Simulation summary

| crystal | symmetry | theory | remark | ΔH_f [eV atom⁻¹] |
|---|---|---|---|---|
| tetragonal Be2GeSiBi4 | I-4 | LDA+SOC | doubtful: it includes the strain energy of another functional's geometry | 0.34 |